DFT results

- GaInS3 [No. 8], Cd atom occupying an In lattice site (6-fold site), 25% Cd doping: DFT (PBE) a 17.23 Å, b 3.763 Å, length of lattice vector c 7.233 Å, average nearest-neighbor distance at the 6-coordinate dopant site 2.695 Å, change in cell volume per atom 4.363 %
- Ba2ScTaO6 [Amm2]: DFT (PBE) G_VRH 73.16 GPa, Young's modulus (Voigt–Reuss–Hill average) 181.9 GPa